Simulation summary

cubic CuBC4N4 in P-43m | DFT-r2SCAN | bulk modulus K 68 GPa